First-principles data

Crystal & Symmetry & Case & Functional & Remark & Result \\
\hline
BaRhZn3 & Imma & - & r2SCAN+rVV10 & - & magnetization M 0.0 μB/atom \\
Li2Zn2Mo3O12 & P-1 & - & r2SCAN+U & - & magnetization M 0.0 μB/atom \\
SmInS3 & R3c & (01-12) surface & r2SCAN+rVV10 & - & γ_surf 0.6 J m-2 \\
InZr4Te8 & R-3m & - & r2SCAN+rVV10 & - & formation energy from the elements -1.0 eV per atom \\
HoPO4 & P2_1/c & - & hybrid DFT (HSE06) & 4f moments left out & magnetization M 0.0 μB/atom \\
Te2SeO7 & Pmn2_1 & (010) surface plane & DFT (r2SCAN) & - & ionisation energy 8.4 eV \\
Sr7Al12WO24Se2 & Cm & - & DFT (r2SCAN) & - & formation energy from the elements -3.1 eV per atom \\
SiSeS & Ima2 & - & r2SCAN+rVV10 & - & magnetization M 0.0 μB/atom \\
Mo5Ge3 & I4/mcm & - & DFT (r2SCAN) & - & formation energy from the elements -0.1 eV per atom \\
TiV8W3 & P3m1 & (10-11) surface & DFT (r2SCAN) & - & γ_surf 3.2 J m-2 \\
Ga4SnAs2S & I-42m & - & r2SCAN+rVV10 & - & formation energy from the elements -0.3 eV per atom \\
LaI2F & P6_3/mmc & - & r2SCAN+rVV10 & - & B_0 27 GPa \\